DFT results

hexagonal LiRaPt2Al2 [P63/mmc]
functional: r²SCAN+rVV10
magnetic moment per atom: 0.00 Bohr magnetons per atom

trigonal MgAu8(2-1-11) surface [P-31m]
functional: DFT-r2SCAN
E_vac − E_F: 4.93 eV

delafossite AgRhO2 [R-3m]
functional: DFT-r2SCAN
atomic volume: 12.8 Å^3/atom

tetragonal Tl2AlF5(1 0 0) surface [P4/mmm]
functional: r²SCAN+rVV10
valence band maximum below the vacuum level: 6.47 eV

Pr3ZnPO4 [R-3m]
functional: DFT-r2SCAN
calculated density: 6.37 g/cm³
E_hull (compound itself excluded from the hull): 6 meV per atom

rhombohedral ScAs2Te2 [R-3m]
functional: r²SCAN+rVV10
E_form: -0.63 eV per atom

silicon–germanium with 45% germanium content, grown at 600 °C and doped with aluminum to 10^19.5 atoms/cm³
functional: our DFT code (r²SCAN)
log10 of the p-type carrier density in 1/cm³: 19.50
acceptor ionization energy E_A: 0.0216 eV
decimal logarithm of the solubility in atoms per cubic centimetre: 19.72
supersaturation (μ − μ_sat): -0.0734 eV

niobium-doped WS2 with a dopant concentration of 10^20.1 cm⁻³, grown at 1100 °C and anion share 0.8
functional: VASP (PBEsol with hybrid band edges)
log10 of the p-type carrier density in 1/cm³: 19.09
supersaturation (μ − μ_sat): -0.430 eV

tetragonal WRe2AlSi [I4mm], H in an interstitial position
functional: DFT-r2SCAN
binding energy of an extra hydrogen atom to the host lattice: -1.06 eV
ΔV_rel(H_i): 2.5 Å^3
change in the cell's net magnetic moment due to a single hydrogen interstitial: 0.00 Bohr magnetons

tetragonal KCd4P3 [P4/mmm]
functional: r²SCAN+rVV10
calculated bandgap: 0.64 eV

B2 TiRu(1 1 0) surface [Pm-3m]
functional: PET-MAD, on structures that it relaxed and DFT didn't
remark: on (110), nearest to Ru and Ti
dissociation barrier of adsorbed N2 (MLIP, on MLIP-relaxed structures): 1.34 eV
E_TS for N2 dissociation (relaxed and evaluated with an ML potential): -0.18 eV
E_ads(dissociated N2, adjacent fragments, MLIP//MLIP): -1.43 eV

rhombohedral lead metastannate [R-3]
functional: r²SCAN+rVV10
magnetic moment per atom: 0.00 Bohr magnetons per atom

4H polytype of SiC containing 10^20.7 Al dopant atoms/cm³ after 1700 °C growth in a 10^−3 bar hydrogen ambient with anion share 1 followed by annealing at 1250 °C
functional: VASP (PBEsol)
remark: hydrogen from H2 or its compound with the anion, whichever gives it the lower chemical potential; in holes, at the solubility limit
log10 of the maximum achievable doping in cm⁻³: 19.87

Na2VPN4 [I-4]
functional: DFT-r2SCAN
atomic volume: 12.4 Å^3/atom

trigonal Re3Ga2 [P-3m1]
functional: DFT-r2SCAN
calculated density: 15.45 g/cm³
E_coh: 5.50 eV per atom
D(E_F): 0.81 per eV per atom

rhombohedral potassium hexafluoroaurate(11-20) surface [R-3m]
functional: r²SCAN+rVV10
semilocal EA: 6.83 eV
ionisation energy I at the semilocal level: 9.50 eV